DFT results

compound, system, method, remark, Zr 3d5/2 core-level shift vs. Zr bonded to 4 N in gas-phase Zr(NMe2)4 [eV]
pristine monoclinic ZrO2(-111), "Zr atom (bonded to 4 N, and to 2 O of the surface) of intact adsorbed Zr(NMe2)4, coverage 0.75 per nm²", HSE06 ΔSCF on r2SCAN+rVV10 geometries, "not checked against measurements; at best metastable, as a reacted form is lower; less sure for a transition metal in a compound", 0.40